{"compound": "monoclinic Al3 Ga1 In2 P6", "space_group": "Cm", "method": "PBE+D3(BJ)", "remark": "doubtful: it includes the strain energy of another functional's geometry", "ΔE_mix vs. R3m GaAlP2 and R3m InAlP2 [meV per atom]": -1.583}